According to MACE-MPA-0 (machine-learned potential), cubic Ce3Ga (space group Pm-3m, No. 221) (at 1 GPa) has a min. optical phonon freq. at Γ (imag. as negative) of 26.05 cm⁻¹.

According to PBEsol, MgZnO2 (space group R-3m) (-1% uniaxial strain along [0001]) has a min. optical phonon freq. at Γ (imag. as negative) of 169.9 cm⁻¹ and an average high-frequency dielectric constant of 4.021.

At the Stillinger-Weber (force field) level, rhombohedral Hg4ZnSe5 (space group R3m, No. 160) shows a min. optical phonon freq. at Γ (imag. as negative) of 25.00 cm⁻¹.

According to GFN1-xTB (tight binding), corundum-type Ga2O3 (+2% biaxial strain in the (0001) plane, other dimensions held) has a min. optical phonon freq. at Γ (imag. as negative) of 63.99 cm⁻¹.

At the PBEsol level, rhombohedral KScO2 (space group R-3m, No. 166) shows a min. optical phonon freq. at Γ (imag. as negative) of 127.0 cm⁻¹.

According to CHGNet 0.3.0 (machine-learned potential), cubic AgTaO3 (space group Pm-3m, No. 221) (-3% biaxial strain in the (001) plane) has a min. optical phonon freq. at Γ (imag. as negative) of -223.8 cm⁻¹.

At the SevenNet-l3i5 (machine-learned potential) level, TlInSSe (space group R3m) shows a min. optical phonon freq. at Γ (imag. as negative) of 41.27 cm⁻¹.

At the LDA level, a sheet of Al2SeS (+2% biaxial strain in its plane) shows a min. optical phonon freq. at Γ (imag. as negative) of 73.58 cm⁻¹.

At the MACE-MPA-0 (machine-learned potential) level, trigonal Fe3Co2Mn (space group P-3m1, No. 164) shows a min. optical phonon freq. at Γ (imag. as negative) of 142.1 cm⁻¹.

At the PBEsol level, orthorhombic CoPt2NiAl4 (space group Amm2, No. 38) shows a min. optical phonon freq. at Γ (imag. as negative) of 48.18 cm⁻¹.

According to PET-MAD-S 1.6 (machine-learned potential), tetragonal Ba3Zr2Te7 (space group I4/mmm, No. 139) has a min. optical phonon freq. at Γ (imag. as negative) of -37.90 cm⁻¹.

At the PBEsol level, rhombohedral GeSi3 (space group R3m, No. 160) (+2% biaxial strain in the (0001) plane) shows a min. optical phonon freq. at Γ (imag. as negative) of 88.95 cm⁻¹.

At the PBEsol level, trigonal Mg2SiO4 (space group P-3m1, No. 164) (+2% uniaxial strain along [0001], other dimensions held) shows a min. optical phonon freq. at Γ (imag. as negative) of 141.4 cm⁻¹.

At the r2SCAN+rVV10 level, trigonal Cu2GaAlO4 (space group P-3m1, No. 164) shows a min. optical phonon freq. at Γ (imag. as negative) of 62.04 cm⁻¹.

According to PBEsol, ZnTe (space group P63mc) has a min. optical phonon freq. at Γ (imag. as negative) of 38.57 cm⁻¹.

According to PBE, wurtzite CdS (space group P6_3mc, No. 186) (at 2 GPa) has a min. optical phonon freq. at Γ (imag. as negative) of 40.00 cm⁻¹.

According to SevenNet-0 (machine-learned potential), hexagonal Ru2Co3Zn5 (space group P-6m2, No. 187) has a min. optical phonon freq. at Γ (imag. as negative) of 14.98 cm⁻¹.

According to PBEsol, trigonal SnSi4C5 (space group P3m1, No. 156) has a min. optical phonon freq. at Γ (imag. as negative) of 100.6 cm⁻¹ and an average high-frequency dielectric constant of 7.658.

According to PBE+D3, trigonal CdZnO2 (space group P3m1, No. 156) has a min. optical phonon freq. at Γ (imag. as negative) of 64.65 cm⁻¹.

At the LDA level, tetragonal ZrGeTe (space group P4/nmm, No. 129) shows a min. optical phonon freq. at Γ (imag. as negative) of 90.55 cm⁻¹.

At the PET-OMAD-S (machine-learned potential) level, Sn3Si5 (space group P-43m) shows a min. optical phonon freq. at Γ (imag. as negative) of 59.37 cm⁻¹.

According to MACE-MPA-0 (machine-learned potential), tetragonal NbSiAs (space group P4/nmm, No. 129) has a min. optical phonon freq. at Γ (imag. as negative) of 121.3 cm⁻¹.

At the MACE-MPA-0 (machine-learned potential) level, orthorhombic Zr2NbSiO8 (space group Cmmm, No. 65) shows a min. optical phonon freq. at Γ (imag. as negative) of -82.61 cm⁻¹.

According to LDA, trigonal GeSi5 (space group P3m1, No. 156) has a min. optical phonon freq. at Γ (imag. as negative) of 82.42 cm⁻¹.